Computed values

[r2SCAN+D4] trigonal Al₂F₂₄Ge₄Hg₉ (0001) (space group P3̄): γ_surf = 0.28 J m⁻²